DFT results

tetragonal SnMnNa2S4 [No. 82], +3% (001) biaxial strain, out-of-plane dimension fixed | DFT-LDA | largest spin moment on one atom: 4.095 μB